## reaction N2H4* → 2 NH2* on Ru(0001) precovered with 1.3 dmbd per nm², 1.59 nm² cell, dmbd: 2,3-dimethylbutadiene
optB88-vdW//rev-vdW-DF2 results
remark: the same calculation in rev-vdW-DF2 missed its lab check on clean surfaces' barriers
activation energy from the adsorbed reactant: 0.40 eV
activation energy of the reverse reaction from the separately adsorbed products: 2.23 eV

## Zr substituting for Ni at the Σ5 (310)[001] symmetric tilt grain boundary in CsCl-type NiAl, 112-site bicrystal (narrowest width 5.7 Å, GBs 13 Å apart) with one Zr per 0.52 nm² of GB, stretched normal to the GB plane at 0 K with the lateral cell vectors frozen
RPBE results
remark: not checked against measurements; too small to tell from the scatter between runs
relative difference in ideal tensile strength (segregated minus clean boundary): -9.6 %

## bare α-Al2O3(0001), C atom (bonded to 3 H and O; one of 4 alike) of intact adsorbed Ti(OMe)4, coverage 0.73 per nm²
PBEsol ΔSCF on r2SCAN+rVV10 geometries results
remark: not checked against measurements
core-level C 1s binding-energy shift (relative to C bonded to 3 H and O in gaseous Ti(OMe)4): -0.23 eV

## C_O point defect close to the interface of amorphous Al2O3 on amorphous InGa3Zn2O8, z = 1.0 Å into amorphous InGa3Zn2O8, with z = 0 at interface 1
HISS results
remark: one site in one model; one charge is only metastable; the glass itself may hold the carrier; a nearby site is lower; a lower state of another sort isn't counted; includes a wider rearrangement of the stack; an unsure charge correction; the same calculation in HSE06 missed its lab check
trap energy E_T − E_V for the +6/+4 transition, with respect to the a-InGa3Zn2O8 valence band: 4.06 eV

## otherwise clean GaP(001)-2×4 with mixed dimers, reaction Cl* + H* → HCl(g) (recombinative desorption) at the two atoms of one dimer (Ga-Cl and P-H), 2.36 nm² cell
r2SCAN+rVV10 results
remark: not checked against measurements
reaction energy ΔE with the products at infinite separation: 1.71 eV

## Mo (molybdenum) in Im-3m, N–N interstitial–interstitial complex, 108-site supercell, pair separation 3.68 Å, 1 common host neighbor, each N coordinated by 6 Mo
r²SCAN results
remark: not checked against measurements; the interaction reaches far, so further shells and periodic images may matter
binding energy of the complex (positive if association is favoured): 0.316 eV

## CuAl2 (copper dialuminide) in I4/mcm, free-standing (100) slab, 0.8 nm thick,, 8-layer slab, Al-terminated on both sides, outermost Al–Al interlayer spacing 1.09 Å before relaxation, ordered O adlayer on the top surface at 3.5 atoms/nm²
r²SCAN results
remark: partly reconstructed from the ideal cut
perpendicular offset Δz of O above the highest-lying atom of the film: 0.57 Å
shortest O–Al adsorbate–substrate distance: 1.81 Å

## unfunctionalized hexagonal La2O3(0001), reaction LaCl3(NH3)* + NH3(g) → LaCl3(NH3)2* at a top La atom (originally bonded to 6 O), cell area 1.20 nm²
HSE06-D3(BJ)//r2SCAN+rVV10 results
remark: not checked against measurements; a state may be metastable
reaction energy for uptake of the ligand: -0.42 eV

## O2 adsorbed on the clean Ni(100) surface, coverage 1.04 per nm², reacted: split into 2 × O (on Ni), 1 O-O bond opened
RPBE results
remark: the same calculation in r2SCAN+rVV10 missed its lab check; other products may be lower
adsorption energy of the reacted state relative to the gas-phase molecule (negative if exothermic): -4.58 eV

## coherent epitaxial Si0.5Ge0.5 film on Si(001), Ge vacancy (charge -2; 3.5 Å into the Si0.5Ge0.5 from the interface; nearest its centre are Si at 1.2 Å, Si at 2.1 Å and Ge at 2.1 Å) in a stack
PBEsol on HSE06 geometries results
remark: atoms' shifts narrowly missed their lab check; one small model of the interface
mean initial-state Ge 2p core-electron binding energy shift (ΔCEBE) induced by the defect on 2 atoms lying 3.8 Å from its centre: -0.34 eV
defect-induced Si 2p BE shift in the initial-state approximation (one atom, 3.8 Å from the defect center): -0.46 eV
mean initial-state Ge 2p core-electron binding energy shift (ΔCEBE) induced by the defect on 2 atoms lying 3.9 Å from its centre: -0.48 eV
mean initial-state Si 2p core-electron binding energy shift (ΔCEBE) induced by the defect on 2 atoms lying 3.9 Å from its centre: -0.52 eV
defect-induced Si 2p BE shift in the initial-state approximation (one atom, 4.0 Å from the defect center): -0.51 eV
defect-induced Si 2p BE shift in the initial-state approximation (one atom, 4.4 Å from the defect center): -0.34 eV

## Mg segregant at the Ta-terminated Rh(111)/WC-type TaN(0001) coincidence interface, substituting on the most open Rh site, one solute atom per 1.00 nm², matched at 16:13 surface cells, rotated by 13.9°, TaN strained by 1.5% and 1.5%
r²SCAN results
remark: not checked against measurements; an idealized interface, with no sites tried inside the TaN
solute binding energy relative to a substitutional site in bulk Rh, negative if bound: 0.79 eV

## one adsorbed Al atom on an Rh(110) substrate
transition-state theory on r2SCAN+rVV10 with PBEsol's prefactor results
remark: this method missed its lab check on barriers; the slab's magnetism may be an artefact
jump rate per path in the next-easiest direction after the easiest at 25 °C: 2.8e-12 s⁻¹
jump rate per path in the next-easiest direction after the easiest at 100 °C: 2.1e-07 s⁻¹
jump rate per path in the next-easiest direction after the easiest at 250 °C: 0.072 s⁻¹
jump rate per path in the next-easiest direction after the easiest at 400 °C: 86 s⁻¹

## gaseous GaH, name: gallium monohydride
G0W0@ωB97X-D3(BJ)//ωB97X-D3(BJ) results
remark: not checked against measurements
binding energy of occupied level 2, counted from the highest, with levels of like energy grouped: 13.7 eV
binding energy of occupied level 3, counted from the highest, with levels of like energy grouped: 26.5 eV

## zinc-blende GeSi, interstitial Pt, ordered cell, neutral defect density 1e20 cm⁻³
r2SCAN + T-matrix and Boltzmann transport results
remark: this method missed its lab check; may not be converged in the phonon mesh; the real, disordered material conducts heat much less well; rough, as an atom is too loosely held to be harmonic
lattice thermal conductivity at 300 K with defect scattering from force-constant changes only (defect mass neglected): 60.6 W m⁻¹ K⁻¹

## defect-free freestanding 1H-MoS2 monolayer with one C atom on it
r2SCAN+rVV10 results
remark: bonds of the sheet break open; a trap on the path costs more to leave; only between two bound sites, not for getting free
ΔZPE of the barrier for passing through the sheet, from the landing site: -0.03 eV

## SiH3SiH2 adsorbed on Si-terminated Mo3Si(110) precovered with 17.0 O per nm², A = 1.35 nm²
rev-vdW-DF2 results
remark: the surface itself rearranges; the layer rearranges into a lower form than its reference; the layer has a lower arrangement that the search missed; the search may have missed a lower arrangement of the layer; may include a further rebuilding of the surface
total net Bader charge summed over the adsorbate atoms: 0.52 e
adsorbate-induced work function change: -0.58 eV
ω_max of the adsorbate (harmonic): 2199 cm⁻¹

## 4H-carborundum, C self-interstitial complexed with Ti on the Si site, 4H polytype, charge +2, on the Si site with 4 C at 1.88 to 1.89 Å and the C site with 4 Si at 1.89 Å, atom: Ti with 6 C at 1.98 to 2.80 Å and 3 Si at 2.62 to 2.64 Å, part of the defect
PBEsol ΔSCF on r2SCAN geometries results
remark: such values missed their lab check, which had only other elements
ΔE_B(Ti 2p) relative to Ti_Si (q = 0): 0.63 eV

## polar tetragonal (P4mm) PbZr0.5Ti0.5O3(001) slab between the (001) faces of two short-circuited copper electrodes, 16 cation planes thick, ending in (Zr,Ti)O2 below and PbO above, ordered alloy, fcc Cu strained to fit the film, single domain
r2SCAN+rVV10 results
remark: not checked against measurements
lower principal misfit strain in the electrode fitted to the film (+ tensile, − compressive): 0.0 %
upper principal value of the electrode's lattice-mismatch strain when fitted to the film (positive if stretched): 0.0 %

## In-Ga-Zn oxide (amorphous, 5:1:6 metal atomic ratio), O atom (bonded to 2 In and 2 Zn; 3.65 Å from the defect) at interstitial H (charge -1; as H on metal; nearest metals Zn at 1.7 Å, Zn at 1.9 Å, In at 2.3 Å, Zn at 2.5 Å and Zn at 3.1 Å)
LAK on r2SCAN geometries results
remark: such values missed their lab check; a learned potential made the glass; usually not the lowest form at this charge; includes a lasting rearrangement of the glass
¹⁷O QCC (C_Q): -2.21 MHz

## the aqueous oxidation of the Si-Si bond of SiF-Si at a corner of a ten-atom cage cut from silicon and capped with H, as on a (111) face (a cluster model of silicon) by ClO⁻, 3 further explicit waters, etchant at 1 mol/L, an alternative to the lowest path found, one-step oxidation
ωB97M-V/SMD//B3LYP-D4 results
remark: this method missed its lab check; rough, as a constrained structure stands in for a saddle; only the oxidant's O transfer was searched, and its Cl transfer may be much faster
effective activation Gibbs energy at 25 °C (maximum rise above the lowest preceding minimum, reactants included): 44.5 kJ mol⁻¹

## clean InAs(110), reaction CBr4(g) → CBr3* + Br* (dissociative adsorption; CBr3 goes to the In atom and Br to the As atom) at two bonded surface atoms (bare In and bare As), 1.57 nm² cell
HSE06-D3(BJ)//r2SCAN+rVV10 results
remark: not checked against measurements
E_ads before reaction (negative = bound): -0.83 eV
reaction energy at the most stable site found, from separated reactants to product: -2.68 eV

## bare Cu(111), surface Cu atom (bonded to 9 Cu, and to Hf of the adsorbate; level with the adsorbate-free surface's top heavy atom; one of 2 alike) beside intact adsorbed Hf(OtBu)4, coverage 0.67 per nm²
r2SCAN ΔSCF on r2SCAN+rVV10 geometries results
remark: its lab check passed, but had no case like this
Cu 2p3/2 core-level binding energy (CLBE, Fermi-level reference, aligned to one measured peak): 932.77 eV
XPS chemical shift of Cu 2p3/2 from the substrate component: -0.03 eV
initial-state component of the Cu 2p3/2 binding energy shift with respect to the substrate line: -0.08 eV
relaxation contribution to the Cu 2p3/2 chemical shift with respect to the substrate peak: 0.05 eV

## amorphous In-Ga-Zn oxide (In:Ga:Zn = 3:2:1), O atom (of a hydroxyl; neighbours In at 2.16 Å (which has 6 O), In at 2.30 Å (5 O), In at 2.37 Å (6 O); H at 0.979 Å; 0.98 Å from the defect) at interstitial H (charge +1; as a hydroxyl; nearest metals In at 2.5 Å, In at 2.5 Å, In at 2.6 Å, In at 3.1 Å and Ga at 3.3 Å)
r2SCAN with half a core hole results
remark: such values missed their lab check; a learned potential made the glass
shift in the O K-edge absorption threshold with respect to the same atom without the defect: 2.16 eV
defect-induced shift of the same atom's O K-edge absorption centroid: 1.58 eV

## Al vacancy near the heterointerface of Al0.25Ga0.75N grown pseudomorphically on GaN(0001), GaN (000-1) N-face against Al0.25Ga0.75N, interface 2, 3.5 Å into Al0.25Ga0.75N, site bonded to 4 N
r²SCAN results
remark: one site in one model; the defect moves or rebonds away from this site; the same calculation in HSE06 missed its lab check
U_eff = E(q+1) + E(q−1) − 2E(q) at q = +3: 0.80 eV

## O vacancy near the a-Al2O3/c-In2O3(001) (bixbyite) interface, 1.1 Å from interface 2 in a-Al2O3, coordinated by 3 Al and 1 In
HSE results
remark: one site in one model; a charge may be bound only by the small cell
net spin polarization N↑ − N↓ in charge state +1: 1 μB
d_min(Al–Al) across the vacancy, q = +1: 3.22 Å
maximum Hirshfeld spin moment on a single atom (In), charge state +1: 0.30 μB

## gaseous Al(hfac), name: (hexafluoroacetylacetonato)aluminium
binary-encounter-Bethe (BEB) theory on G0W0 levels//ωB97X-D3(BJ) results
remark: not checked against measurements
total EI cross section (10 eV): 0.481 Å²
total EI cross section (12 eV): 1.18 Å²
total EI cross section (15 eV): 2.36 Å²
total EI cross section (20 eV): 5.24 Å²
total EI cross section (30 eV): 11.2 Å²
total EI cross section (50 eV): 17.5 Å²

## Ti5Si3 (pentatitanium trisilicide) in P6_3/mcm, He bound to the Ti vacancy, minimum-energy V_Ti site, local environment of He: 8 Ti, 6 Si
r²SCAN results
remark: not checked against measurements
vacancy trapping energy of interstitial helium neglecting zero-point energy (positive when trapping is favorable): 0.86 eV
interstitial He–vacancy binding energy including zero-point energy (positive = attractive): 0.85 eV

## a free-standing (111) film of 5 cation layers cut from rhombohedral (R3) HfO2, indexed on a 5.1 × 5.1 × 5.1 Å cell, with 2 × (O replaced by 2 F) on each face per 44 Å² cell, faces named by its polarization as cut
r2SCAN+rVV10 results
remark: not checked against measurements; the film left that phase as it relaxed, and what it became depends on the search
average bond length of 4-fold coordinated O at the positive polar surface: 2.23 Å
mean Bader charge of 4-coordinate oxygen at the positively polarised face: -1.35 e

## bare rutile SnO2(110), ordered monolayer of the thiol C12H10S (R-SH → RS* + H*, R = biphenyl-4-yl, H* on a surface anion), 4.66 molecules per nm², 2 per cell
r2SCAN+rVV10 on rev-vdW-DF2 geometries results
remark: not checked against measurements; sensitive to the slab's thickness
monolayer formation energy per molecule from the uncoated substrate and the vapor (negative values favorable): -2.11 eV

## atomic H adsorbed on Ru/Si-terminated CsCl-type RuSi(110) precovered with 8.2 CH3 per nm², A = 0.97 nm²
r2SCAN+rVV10//rev-vdW-DF2 results
remark: the same calculation in rev-vdW-DF2 missed its lab check on clean surfaces; the surface itself rearranges
formation energy E_f with respect to gaseous H2: -0.01 eV
change in adsorption energy relative to the clean surface (positive = weaker binding): 0.26 eV

## In-Ga-Zn oxide (amorphous, 2:1:3 metal atomic ratio), In atom (bonded to 5 O and 1 H; to 6 O without the defect; 1.98 Å from the defect) at an O vacancy holding one H (charge +1; as H on metal; the missing O was bonded to 3 In and 1 Zn; nearest metals In at 2.0 Å, In at 2.1 Å, Zn at 2.5 Å, In at 2.6 Å and Zn at 3.2 Å)
HSE06 on r2SCAN geometries results
remark: such values missed their lab check, which had only other elements; a learned potential made the glass
¹¹⁵In quadrupolar coupling constant C_Q: 101 MHz

## amorphous InZnO_x (In/Zn = 2/1), O atom (bonded to 2 In and 2 Zn; 2.72 Å from the defect) at interstitial H (charge -1; as H on metal; nearest metals Zn at 1.9 Å, In at 2.0 Å, Zn at 2.1 Å, Zn at 2.8 Å and In at 3.3 Å)
HSE06 on r2SCAN geometries results
remark: such values missed their lab check; a learned potential made the glass; usually not the lowest form at this charge; the sign means little, as η is near 1
¹⁷O QCC (C_Q): 2.50 MHz